Calculated properties

- AlN(0001) with a 3:4 ratio of adsorbed F to top-layer Al, surface Al atom (bonded to 3 N, and to F of the adsorbate; 1.7 Å below the adsorbate-free surface's top heavy atom) beside reacted CF2 (split into C (on Al and N) and 2 × F (on Al)), at a coverage of 1.00/nm²: PBEsol ΔSCF on r²SCAN+rVV10 geometries (remark: its lab check passed, but had no case like this; the slab has an unscreened polarization field; the slab's own field lowers the top's lines by roughly 0.55 eV against the substrate's; other products may be lower) ΔBE(Al 2p3/2) vs. the substrate peak -0.08 eV
- hydroxylated α-Al2O3 (0001) facet with bridge-bonded OH at a surface concentration of 15.3/nm², Al atom (bonded to 4 Cl) of intact adsorbed Al2Cl6, at a coverage of 0.73/nm²: r²SCAN ΔSCF on r²SCAN+rVV10 geometries (remark: its lab check passed, but had no case like this; partly dissociated, with a bond stretched by over 18%) ΔBE(Al 2p3/2) vs. the substrate peak 1.23 eV, initial-state term of ΔEB(Al 2p3/2) relative to the substrate line 1.18 eV, final-state contribution to the Al 2p3/2 core-level shift relative to the substrate peak 0.05 eV